Crystal & System & Method & Remark & lg θ_eq for molecular adsorption at 250 °C, with no reactions considered \\
\hline
clean TiN(100) surface & bis(ethylcyclopentadienyl)ruthenium adsorbed on a full inhibitor layer of butanal (bound by butanal → C4H7O* + ½ H2; 5.6 per nm²), lateral cell area 1.78 nm², under 10 Pa of gas & transition-state theory on rev-vdW-DF2//r²SCAN+rVV10 & not checked against measurements; with estimated vibrations & -8.7 \\
clean C54-TiSi2(001) surface & HfCl4 adsorbed on a full inhibitor layer of (dimethylamino)trimethylsilane (bound by SiMe3(NMe2) → SiC3H9* + C2H6N*; 1.3 per nm²), less one molecule per cell,, lateral cell area 1.57 nm², under 10 Pa of gas & transition-state theory on rev-vdW-DF2//r²SCAN+rVV10 & not checked against measurements; its electronic state is in doubt; the slab has a lower form; with estimated vibrations & 0.0 \\
clean (111) surface of copper & H2O adsorbed on a full inhibitor layer of iodoethane (bound by EtI → C2H5* + I*; 2.7 per nm²), lateral cell area 1.48 nm², under 10 Pa of gas & transition-state theory on rev-vdW-DF2//r²SCAN+rVV10 & r2SCAN+rVV10 missed its lab check on layers' densities and losses & -12.0 \\
Si(100)-(2×1), with one H on each dimer atom & SiH3Cl adsorbed, 1.18 nm² cell, gas at 10 Pa & transition-state theory on r²SCAN+rVV10 & not checked against measurements & -9.4 \\